Computed values

Mo2C (space group Pbcn), Cu on C's site by r²SCAN => partial charge on copper from Bader analysis -0.86 e, local magnetic moment on Cu 0.0 μB, defect relaxation volume 10.8 Å^3, closest Cu-Mo contact 2.30 Å, closest Cu-C contact 2.98 Å